Simulation summary

crystal, case, method, remark, result
4H-silicon carbide, "vacant C lattice site, 4H, C(k) site, q = +2, defect concentration 1×10²⁰ cm⁻³, free-carrier scattering neglected, directionally averaged", r2SCAN + T-matrix and Boltzmann transport, this method missed its lab check on dopants that give free carriers; the defect's scattering is probably a little low; a lower structure may have been missed; this charge state may not be the stable one, "lattice thermal conductivity suppression (1 − κL/κL,0) at 300 K 56 %; Δ(1/κ) at 300 K 3.0 m K/kW"
reaction AlH3(N(CH3)3)* → AlH3* + N(CH3)3* on Ir(111) precovered with 11.6 Al per nm², 1.03 nm² of surface per periodic cell, harmonic transition-state theory on RPBE//rev-vdW-DF2, "the barrier may be too high, as the path starts above the reactants' lowest state; the saddle has no imaginary mode on a rigid slab; the search may have missed a lower arrangement of the layer; may be too fast, as any rise to the separated fragments isn't counted", log10 of the reaction probability per gas-surface collision at 300 °C -4.6
amorphous In-Zn oxide (In:Zn = 5:1), "In atom (neighbours O at 2.02, 2.11, 2.20 and 2.22 Å; nearest metal Zn at 2.77 Å; 1.6 Å from the defect) with the most spin in its sphere at an O vacancy (charge +1; the missing O was bonded to 2 In and 1 Zn; nearest metals In at 1.6 Å, Zn at 2.1 Å, In at 2.5 Å, In at 2.6 Å and Zn at 2.7 Å)", LAK on r2SCAN geometries, a learned potential made the glass; it may ionize in a larger cell; this form is never the stable one in HSE06, s-like net spin within the atom's PAW radius 0.063 electrons; np↑ − np↓ within the atomic PAW sphere 0.056 electrons; d-projected spin population within the atomic PAW sphere 0.005 electrons
the gas-phase reaction Co(CO)2(NO)(OH2) → Co(CO)(NO)(OH2) + CO, -, a collision-limit estimate on ωB97M(2)//PBE0-D3(BJ), not checked against measurements; the functionals disagree widely, upper limit of log10 k∞ (k∞ in s⁻¹) at 200 °C -0.2; upper limit of log10 k∞ (k∞ in s⁻¹) at 300 °C 3.0; upper limit of log10 k∞ (k∞ in s⁻¹) at 400 °C 5.2